Calculated properties

| Crystal | Space group | Method | Remark | Formation energy [eV per atom] |
|---|---|---|---|---|
| Zr₃Sn₃N₈ | R3̄m | LDA | doubtful: it includes the strain energy of another functional's geometry | -0.95 |